reaction Rh(C2H4)2(acac)(g) + 7 O2(g) → Rh(s) + 7 CO2(g) + 2 CO(g) + 15/2 H2(g), acac: acetylacetonate / ωB97M-V with measured sublimation enthalpies (remark: this method missed its lab check) / reaction enthalpy at 298 K: -27.59 eV
reaction MoF5(g) + 5/2 CH3CH2OH(g) → Mo(s) + 5/2 CH3CHO(g) + 5 HF(g) / CCSD(T) with measured sublimation enthalpies / reaction enthalpy at 298 K: 0.75 eV
reaction Ru(MeCp)2(g) + 12 HCOOH(g) → Ru(s) + 24 CO(g) + 19 H2(g) / ωB97M(2) with measured sublimation enthalpies (remark: the same calculation in ωB97M-V missed its lab check) / reaction enthalpy at 298 K: 18.77 eV
reaction IrF6(g) + 3 chd(g) → Ir(s) + 3 C6H6(g) + 6 HF(g), chd: 1,3-cyclohexadiene / ωB97M-V with measured sublimation enthalpies (remark: this method missed its lab check) / reaction enthalpy at 298 K: -8.19 eV
reaction 1/4 [CuCl]4(g) + 1/2 N2H4(g) → Cu(s) + 1/2 NHNH(g) + HCl(g) / ωB97M(2) with measured sublimation enthalpies (remark: the same calculation in ωB97M-V missed its lab check) / reaction enthalpy at 298 K: 0.80 eV
reaction Ti(N(CH3)2)3Cp(g) + 2 Al(CH3)2Cl(g) + 15/2 H2(g) → TiAl(s) + Al(CH3)Cl2(g) + 3 HCN(g) + 11 CH4(g) / CCSD(T) with measured sublimation enthalpies and rev-vdW-DF2's formation energy of the solid / reaction enthalpy at 298 K: -2.92 eV
reaction 2 Ni(CH2CHCH2)Cp(g) + 1/2 Si2Cl6(g) + 11/10 H2(g) → Ni2Si(s) + 16/5 CpH(g) + 3 HCl(g) / ωB97M(2) with measured sublimation enthalpies and rev-vdW-DF2's formation energy of the solid (remark: the same calculation in ωB97M-V missed its lab check) / reaction enthalpy at 298 K: 2.67 eV
reaction 3 Mo(N(CH3)2)4(g) + SiH3CH3(g) → Mo3Si(s) + 12 CH3NCH2(g) + 7 H2(g) + CH4(g) / CCSD(T) with measured sublimation enthalpies and rev-vdW-DF2's formation energy of the solid / reaction enthalpy at 298 K: 4.17 eV
reaction 5 Al(CH3CH(CH2)CH3)3(g) + ScCp2Cl(g) → Al3Sc(s) + AlCp(g) + AlCl(g) + CpH(g) + 15 CH3C(CH2)CH3(g) + 7 H2(g) / ωB97M-V with measured sublimation enthalpies and rev-vdW-DF2's formation energy of the solid (remark: this method missed its lab check) / reaction enthalpy at 298 K: 13.79 eV
the reaction Cu(acac)2(g) + 2 [Al(N(CH3)2)3]2(g) + 4 H2(g) → CuAl2(s) + 2 Al(N(CH3)2)2(acac)(g) + 8 HN(CH3)2(g), acac: acetylacetonate / ωB97M-V with measured sublimation enthalpies and rev-vdW-DF2's formation energy of the solid (remark: this method missed its lab check) / reaction enthalpy at 298 K: 1.55 eV
reaction W(C6H6)2(g) + 5 SiH2I2(g) → WSi2(s) + 3 SiI2(g) + 6 C2H2(g) + 3 H2(g) + 4 HI(g) / ωB97M-V with measured sublimation enthalpies and rev-vdW-DF2's formation energy of the solid (remark: this method missed its lab check) / reaction enthalpy at 298 K: 15.71 eV
reaction Ni(dmap)2(g) + 1/2 Si2Cl6(g) → NiSi(s) + CH3N(CH3)CH2C(CH3)O(g) + CH3NCH2(g) + 3/2 C2H2(g) + 3 HCl(g) + H2O(g), dmap: 1-dimethylamino-2-propoxide / ωB97M-V with measured sublimation enthalpies and rev-vdW-DF2's formation energy of the solid (remark: this method missed its lab check) / reaction enthalpy at 298 K: 5.82 eV
the reaction IrH(PF3)4(g) + SiH4(g) → IrSi(s) + 4 PF3(g) + 5/2 H2(g) / ωB97M(2) with measured sublimation enthalpies and rev-vdW-DF2's formation energy of the solid (remark: the same calculation in ωB97M-V missed its lab check) / reaction enthalpy at 298 K: 1.57 eV
reaction [RuF5]2(g) + 11/2 SiH3N(CH3)2(g) → Ru2Si3(s) + 5/2 SiF4(g) + 11/2 CH3NCH2(g) + 11 H2(g) / ωB97M-V with measured sublimation enthalpies and rev-vdW-DF2's formation energy of the solid (remark: this method missed its lab check) / reaction enthalpy at 298 K: -18.73 eV
reaction 3 Rh(acac)3(g) + 8 SiH2I2(g) → Rh3Si4(s) + 4 SiI4(g) + 9 CH3CCH(g) + 9 CH2CO(g) + 7/2 H2(g) + 9 H2O(g), acac: acetylacetonate / ωB97M(2) with measured sublimation enthalpies and rev-vdW-DF2's formation energy of the solid (remark: the same calculation in ωB97M-V missed its lab check) / reaction enthalpy at 298 K: 19.19 eV
reaction 3 Ir(C2H4)2Cp(g) + SiHCl3(g) + 5/2 H2(g) → Ir3Si(s) + 3 CpH(g) + 6 C2H4(g) + 3 HCl(g) / CCSD(T) with measured sublimation enthalpies and rev-vdW-DF2's formation energy of the solid / reaction enthalpy at 298 K: 1.50 eV
reaction Ir(CH2CHCH2)3(g) + Al(C2H5)3(g) → IrAl(s) + 15/2 C2H4(g) / ωB97M-V with measured sublimation enthalpies and rev-vdW-DF2's formation energy of the solid (remark: this method missed its lab check) / reaction enthalpy at 298 K: 0.54 eV
reaction Ni(CH2CHCH2)Cp(g) + 13/5 Al(C2H5)3(g) → NiAl(s) + 8/5 Al(C2H5)2Cp(g) + 23/5 C2H4(g) + 33/10 H2(g) / CCSD(T) with measured sublimation enthalpies and rev-vdW-DF2's formation energy of the solid / reaction enthalpy at 298 K: 1.85 eV
TiCl4(g) + 4 SiH2I2(g) → TiSi2(s) + 2 SiCl2(g) + 8 HI(g) / ωB97M-V with measured sublimation enthalpies and rev-vdW-DF2's formation energy of the solid (remark: this method missed its lab check) / reaction enthalpy at 298 K: 6.45 eV
net ALD reaction Mo(C6H6)2(g) + 2/3 Si3H8(g) → MoSi2(s) + 8/3 H2(g) + 2 C6H6(g) / CCSD(T) with measured sublimation enthalpies and rev-vdW-DF2's formation energy of the solid / reaction enthalpy at 298 K: -3.80 eV
reaction Rh(acac)(CO)2(g) + 2 Al(CH3)2Cl(g) → RhAl(s) + Al(CH3)Cl2(g) + CH3CCC(CH3)O(g) + C2H2(g) + 3 CO(g) + 4 H2(g), acac: acetylacetonate / ωB97M(2) with measured sublimation enthalpies and rev-vdW-DF2's formation energy of the solid (remark: the same calculation in ωB97M-V missed its lab check) / reaction enthalpy at 298 K: 5.02 eV
reaction NbCp(CO)4(g) + 2 SiH4(g) → NbSi2(s) + 5/3 CH3CCH(g) + 4 CO(g) + 19/6 H2(g) / CCSD(T) with measured sublimation enthalpies and rev-vdW-DF2's formation energy of the solid / reaction enthalpy at 298 K: 2.00 eV
reaction Ni(Me-amd)2(g) + 2/3 Si3H8(g) → NiSi2(s) + HMe-amd(g) + CH3NCCH2(g) + CH2NH(g) + 8/3 H2(g), HMe-amd: N,N'-dimethylacetamidine, Me-amd: N,N'-dimethylacetamidinate / ωB97M-V with measured sublimation enthalpies and rev-vdW-DF2's formation energy of the solid (remark: this method missed its lab check) / reaction enthalpy at 298 K: -0.36 eV
reaction Ru(acac)2(CO)2(g) + SiCl4(g) + 9 H2(g) → RuSi(s) + 5 C2H4(g) + 2 CO(g) + 4 HCl(g) + 4 H2O(g), acac: acetylacetonate / ωB97M(2) with measured sublimation enthalpies and rev-vdW-DF2's formation energy of the solid (remark: the same calculation in ωB97M-V missed its lab check) / reaction enthalpy at 298 K: 3.98 eV